Computed values

* Co2Mn3Fe(PO4)6 (#1): r²SCAN+U formation energy per atom -2.16 eV/atom
* MgZr6Te2 (#189): DFT (r2SCAN) formation energy per atom -0.43 eV/atom